First-principles data

Within HSE, the (100) surface of LiSr$_{2}$RuO$_{6}$ [I4/m, #87] (8.2 Å thick) is found to have a theoretical band gap of 0.00 eV.
Within GGA-PBEsol, neutral antisite vanadium on the Ta sublattice in TaVO$_{5}$ [Pmc2$_{1}$, #26] (pure-element reservoirs, 28-atom supercell) is found to have a defect formation energy of 1.57 eV.
ScAl2 [P6/mmm] was studied in GGA-PBEsol, where its volume equals 17.9 Å³ per atom.
Within r²SCAN, neutral $\mathrm{Vac_{Mn}}$ in Mg$_{3}$MnO$_{4}$ [Cmmm, #65] (cell size N$_{atoms}$ = 32) is found to have a net spin moment of the cell of 5 μB and a largest spin moment on one atom of 4.320 μB.